Q: What does r2SCAN+rVV10 give for Cs2AgNdI6 [P-3m1, no. 164]?
A: The nearest neighbours (Ag–I) is 3.05 Å, the nearest neighbours (Nd–I) is 3.10 Å and the nearest neighbours (Cs–I) is 4.20 Å.

Task: estimate the r2SCAN result for Na2CdTiO4 [I-4, no. 82].
Answer: nearest neighbours (Ti–O) 1.83 Å, nearest neighbours (Cd–O) 2.18 Å and nearest neighbours (Na–O) 2.28 Å